First-principles data

crystal  space group  case  functional  remark  result
AuBaO2  P6_3/mmc  N_O defect, 1 in every 16 substituted  LDA  doubtful: it includes the strain energy of another functional's geometry  substitution energy 3.8 eV
Pb3S5Zn2  Cm  neutral S_Pb defect (site 3 of 3), 30-site supercell, all Δμ = 0 relative to the elemental phases  r²SCAN  -  formation energy E_f 2.4 eV
MgMnPtRh  F-43m  (110) surface plane, 8.6 Å thick  r²SCAN  -  total magnetic moment per atom 1.2 Bohr magnetons per atom
B3Ca4LiN6  Im-3m  -  DSH  -  computed maximum bandgap in the neighbourhood of the Fermi energy 4.046 eV; computed HOMO-LUMO gap 4.046 eV
NpSe3  P2_1/m  two-dimensional (2D) nanosheet, 2 monolayers  rVV10  -  electron work function 5.4 eV
Ag4CaY3  P4/mmm  neutral Vac_Ca defect, 32-site supercell, all Δμ = 0 relative to the elemental phases  r2SCAN+SOC  doubtful: it includes the strain energy of another functional's geometry  formation energy E_f 2.2 eV
Br6CdCsY  P312  (11-20) surface plane, 10.7 Å thick  r²SCAN  -  surface energy γ 0.2 J/m^2
ordered Mg0.25Cd0.75Te  P-43m  Bi_Te defect, 1 in every 16 substituted  r²SCAN  -  substitution energy 2.3 eV
AgAlCdHgTe4  I-4  -  PET-MAD-S 1.6+D3(BJ) (machine-learned potential)  -  K_0 45 GPa
Cu2GaRhSc4  R-3m  (10-10) surface plane, 5.3 Å thick  SG4  doubtful: it includes the strain energy of another functional's geometry  surface energy γ 1.7 J/m^2
Ga5Mg6N  R-3c  neutral Ga_Mg defect, supercell of 24 atoms  r²SCAN  -  maximum host-atom displacement 0.154 Å
C8HfTa3V4  Pm  W_V defect (site 2 of 4), 1 in every 8 substituted  HSE  doubtful: it includes the strain energy of another functional's geometry  substitution energy 1.2 eV
PtRhSr6  P-31c  -  rev-vdW-DF2  -  electronic DOS in a window of about ±0.4 eV centered on the Fermi energy 0.629 states/eV per atom
BrF2HgRb  P2_1/m  (110) surface plane, 3.9 Å thick  HISS  doubtful: it includes the strain energy of another functional's geometry  surface energy γ 0.1 J/m^2
CrMn8Ti6V  I4/mmm  -  HSE  doubtful: it includes the strain energy of another functional's geometry  formation enthalpy 0.7 eV/atom
ordered AlAs0.6Sb0.4  R3m  (11-20) surface plane, 6.2 Å thick  PET-MAD-S 1.6 (machine-learned potential)  -  surface energy γ 0.7 J/m^2